[r2SCAN] Te2O5 in P21, (100) surface, outermost layer O, subsurface O: displacement of surface oxygen atoms away from the middle of the slab = 0.22 angstrom
[r2SCAN] Ba2AgMoO6 in C2/m, (001) surface, ending in half a plane of Ag over O: displacement of surface silver atoms away from the middle of the slab = -0.10 angstrom
[r²SCAN+U] AgMoF6 in P-1, (1-11) surface, outermost layer F, subsurface 2 F: displacement of surface fluorine atoms away from the middle of the slab = 0.12 angstrom
[r2SCAN] AuCu3-type YSn3 in Pm-3m, (111) surface, outermost layer YSn3, subsurface YSn3: displacement of surface yttrium atoms away from the middle of the slab = -0.23 angstrom, displacement of surface tin atoms away from the middle of the slab = 0.11 angstrom